First-principles data

When a substitutional Sn impurity in C in Fd-3m (charge q = 0, n_def = 1×10²⁰ cm⁻³) is calculated with PBEsol (partly with r²SCAN force constants) + T-matrix and Boltzmann transport (remark: the same calculation in r2SCAN missed its lab check; from a small supercell, whose images affect the defect strongly), the avg. phonon-defect scattering rate (ΔM only, f = 4 THz) is 6.7 ns⁻¹, the avg. phonon-defect scattering rate (ΔM only, f = 6 THz) is 130 ns⁻¹, the avg. phonon-defect scattering rate (ΔM only, f = 8 THz) is 820 ns⁻¹, the avg. phonon-defect scattering rate (ΔM only, f = 12 THz) is 98 ns⁻¹, the avg. phonon-defect scattering rate (ΔM only, f = 16 THz) is 59 ns⁻¹ and the avg. phonon-defect scattering rate (ΔM only, f = 24 THz) is 80 ns⁻¹.
When CH2NH adsorbed on Mo(321) is calculated with RPBE//rev-vdW-DF2 (remark: the same calculation in rev-vdW-DF2 missed its lab check), the adsorption energy ΔE_ads (exothermic negative) is -1.85 eV and the formation energy E_f with respect to gaseous CH4, NH3 and H2 is 0.61 eV.
When the reaction Si-CH3 + H2O → Si-OH + CH4 of one molecule with one Si-CH3 bond in amorphous SiCN:H dielectric whose H atomic fraction is 39% (represented by Si36N22C28H54) (one representative site, d(Si–C) = 1.87 Å, attacked Si bound to 2 N + 2 C, leaving C to 3 H + 1 Si, ∠Si–C–X = 110°, 111°, 113°) is calculated with r²SCAN+rVV10 (remark: this method missed its lab check on reaction energies; the glass is a bond-switching model), the E_products − E_reactants (free molecule and empty glass as reactants, byproduct removed to the gas phase) is -1.20 eV.
We ran HSE06 on r²SCAN geometries on an O atom (bonded to 1 In, 1 Ga and 1 Zn; 2.84 Å from the defect) at an O vacancy holding one H (charge +1; as H on metal; the missing O was bonded to 2 In, 1 Ga and 1 Zn; nearest metals In at 2.0 Å, Zn at 2.1 Å, Ga at 2.2 Å, In at 2.8 Å and Zn at 3.2 Å) in InGaZnO4 (amorphous) (remark: such values missed their lab check; a learned potential made the glass) and found that its NQCC C_Q for ¹⁷O is 5.15 MHz.
We ran RPBE ΔSCF on r²SCAN+rVV10 geometries on an N atom (bonded to 2 C and Si) of intact adsorbed SiH(NMe2)3 on clean (110) surface of RuAl (θ = 1.00 nm⁻²) (remark: not checked against measurements; at best metastable, as a reacted form is lower; the hole is probably overscreened in this small cell; a charge-transfer final state, so the main line may lie higher) and found that its N 1s binding energy shift with respect to N bound to 2 C and one Si in gaseous tris(dimethylamino)silane after addition of the adsorbate-free substrate's work function is 0.52 eV.
When polar orthorhombic ZrO2 (space group Pca2_1) with 9.38% of the cations replaced by Sc and 9.38% by V (mechanically free, single Zr26Sc3V3O64 SQS, monodomain, long axis as 1, polarization as 3, sign of P taken from the fluorite reference) is calculated with DFT-r2SCAN (remark: not checked against measurements), the piezoelectric coefficient d31 is -3.2 pm/V, the piezoelectric coefficient d32 is -1.8 pm/V, the piezoelectric coefficient d15 is -12.5 pm/V and the piezoelectric coefficient d24 is -0.5 pm/V.
We ran DFT-r2SCAN on an O atom (bonded to 1 Ga and 2 Zn at 1.85 to 1.97 Å) in amorphous In-Ga-Zn-O (In:Ga:Zn = 1:1:4) (defect-free, melt-quenched sample 2) (remark: such values missed their lab check; a learned potential made the glass) and found that its NQCC C_Q for ¹⁷O is 4.51 MHz and its electric field gradient asymmetry parameter is 0.60.
When the reaction O-H* + AlEt3 → O-AlEt2* + C2H6 (AlEt3 = triethylaluminium) on methylated amorphous SiO2 as a model for SiOCH, with 2.8 Si–CH3 nm⁻² and 1.4 OH nm⁻² (1.45 nm² periodic slab model) is calculated with optB88-vdW//r²SCAN+rVV10 (remark: not checked against measurements; one patch of a glass that a learned potential made; the slab may have a lower form), the ΔE_rxn (separated reactants → adsorbed products) is -2.76 eV, the net reaction energy with reactants and products at infinite separation is -2.21 eV, the reaction energy between isolated reactants and isolated products, surface annealed is -2.47 eV and the desorption energy of the gaseous by-product is 0.54 eV.
When a substitutional Re impurity in diamond cubic Si in Fd-3m (q = +1, S = 1, ~Td) is calculated with r²SCAN on HSE06 geometries, the total net spin on rhenium atoms is 1.53 electrons and the total net spin on silicon atoms is 0.47 electrons.
We ran a collision-limit estimate on CCSD(T)//PBE0-D3(BJ) on the gas-phase reaction Al(NMe2)2(OiPr) → Al(NMe2)(OiPr) + NMe2 (remark: not checked against measurements) and found that its maximum possible log10 k∞ at 200 °C, k∞ in s⁻¹ is -22.3, its maximum possible log10 k∞ at 300 °C, k∞ in s⁻¹ is -14.9 and its maximum possible log10 k∞ at 400 °C, k∞ in s⁻¹ is -9.7.
When the gas-phase dissociative ionization e⁻ + MoH2Cl4 → MoHCl4⁺ (rearranged) + H + 2 e⁻ is calculated with r²SCAN-D4//ωB97X-D3(BJ) (remark: not checked against measurements; the neutral has a lower form), the thermodynamic threshold (T = 0 K) is 9.81 eV.
When the Si PKA in SiC in P6_3mc (4H, one of the symmetry-inequivalent sites, CN = 4 (C), 192-atom box, 0 K, E_PKA = 24.8 eV, directed away from a NN ~3° off the bond line, 69° to the closest NN direction, 69° to c, impact parameter b = 1.6 Å for C at 3.2 Å downrange, single run) is calculated with r²SCAN molecular dynamics, the excess potential energy over the defect-free crystal at t = 38.94 fs is 19.49 eV, the excess potential energy over the defect-free crystal at t = 55.05 fs is 21.41 eV, the excess potential energy over the defect-free crystal at t = 84.29 fs is 18.95 eV, the excess potential energy over the defect-free crystal at t = 123.28 fs is 19.12 eV, the excess potential energy over the defect-free crystal at t = 185.01 fs is 17.75 eV and the excess potential energy over the defect-free crystal at t = 275.99 fs is 16.60 eV.
When one H2 molecule in a-SiN:H with 20 at.% H (Si44N62H26 model) (at rest in the deepest energy well of a single cell, centered 2.37 Å from the closest atom of the undisturbed matrix, with a closest H–H contact of 2.38 Å) is calculated with r²SCAN+rVV10 (remark: the glass is a bond-switching model), the sum of the net Bader charges of the molecule's atoms is -0.01 e, the bond length r of the molecule is 0.749 Å, the maximum displacement d_max of any glass atom is 0.03 Å and the E_strain (glass) is 0.00 eV.
We ran HSE06 ΔSCF on r²SCAN+rVV10 geometries on a surface Al atom (bonded to 4 O, and to F of the adsorbate; 2.4 Å below the adsorbate-free surface's top heavy atom) beside intact adsorbed HF on clean a-Al2O3 slab (θ = 0.90 nm⁻²) (remark: its lab check passed, but had no case like this; one small patch, and a learned potential made the glass; its calibration, in a metal, may not carry over; at best metastable, as a reacted form is lower) and found that its Al 2p3/2 BE (vs. E_vac of the adsorbate-free surface, one-point calibration to experiment) is 80.57 eV.
We ran transition-state theory on optB88-vdW//r²SCAN+rVV10 on the reaction MoO2Cl2 → MoO2Cl* + Cl* at a full inhibitor layer of bis(dimethylamino)dimethylsilane (bound by SiMe2(NMe2)2 → SiC4H12N* + C2H6N*; 1.3 per nm²) on pristine W(110) (1.48 nm² slab cell, gas phase at 10 Pa) (remark: not checked against measurements; an upper limit; with estimated vibrations) and found that its log10 of the reactive uptake coefficient at 400 °C is 0.0.
When an Al atom (bonded to 5 O at 1.79 to 1.99 Å; 3.9 Å into the amorphous Al2O3 from the electrode's outer plane) in a stack of amorphous Al2O3 layer contacted on both sides by W(110) is calculated with LAK ΔSCF on r²SCAN geometries (remark: atoms' shifts narrowly missed their lab check; one small model of the interface; the stack has a lower, rebuilt form; the oxide's binding energies are probably too high), the binding energy of the aluminum 2p core level from the Fermi energy, calibrated using one experimental line is 75.19 eV.